Cs2Pt3Se4 (Fmmm), holes
functional: HSE06 + SOC
peak τ-scaled power factor σS²/τ at 300 K under the constraint abs(S) ≥ 100 μV K⁻¹: 3.9 ×10¹⁰ W/(m K² s)

barium hafnium sulfide Ba6Hf5S16 (I4/mmm), electrons in the conduction band
functional: HSE06 + SOC
peak τ-scaled power factor σS²/τ at 600 K under the constraint abs(S) ≥ 100 μV K⁻¹: 9.3 ×10¹⁰ W/(m K² s)
peak τ-scaled power factor σS²/τ at 900 K under the constraint abs(S) ≥ 100 μV K⁻¹: 20 ×10¹⁰ W/(m K² s)